Calculated properties

formula	symmetry	functional	remark	mixing enthalpy with respect to P4/mmm TiRh2Ni and P4/mmm TiRh2Pd [meV/atom]
Ti2Rh4NiPd	Cmmm	BEEF-vdW	doubtful: it includes the strain energy of another functional's geometry	2.940